{"compound": "tetragonal Al-Hf compound Al3Hf", "space_group": "I4/mmm, No. 139", "system": "D0_22-ordered, no deviation from stoichiometry", "method": "PBEsol + transition-state theory with r²SCAN vibrations", "remark": "the same calculation in r2SCAN missed its lab check on diffusion in compounds; a lower path may exist", "E_a(D_f.u., ∥ c, 300 °C) for net transport of whole formula units, non-tracer [eV]": 4.65, "common logarithm of the c-axis net-transport diffusivity (not the tracer value) of whole formula units in cm²/s at 100 °C": -62.7, "common logarithm of the c-axis net-transport diffusivity (not the tracer value) of whole formula units in cm²/s at 300 °C": -40.8, "common logarithm of the c-axis net-transport diffusivity (not the tracer value) of whole formula units in cm²/s at 400 °C": -34.7}